Calculated properties

| compound | space group | system | functional | remark | surface energy per unit area [J/m^2] |
|---|---|---|---|---|---|
| CsCuSe(100) slab | No. 63 | thickness t = 5.4 Å | DFT-LDA | doubtful: it includes the strain energy of another functional's geometry | 0.3 |
| orthorhombic BaCu$_2$Se$_2$(001) slab | - | thickness t = 21.3 Å | PET-OMAD-S (machine-learned potential) | - | 0.6 |
| Mg$_2$Ga$_2$Al$_3$(100) slab | No. 12 | thickness t = 14.2 Å | DFT-LDA | doubtful: it includes the strain energy of another functional's geometry | 0.9 |
| InGeTe$_3$(010) slab | No. 11 | thickness t = 4.2 Å | r2SCAN meta-GGA | - | 0.2 |